Calculated properties

| Compound | Space group | Method | Remark | Energy of mixing from MgSc5Cu6 and MgSc5Ni6 in the Immm structure [meV/atom] |
|---|---|---|---|---|
| Cu4MgNi2Sc5 | Cm | HSEsol | doubtful: it includes the strain energy of another functional's geometry | 3.629 |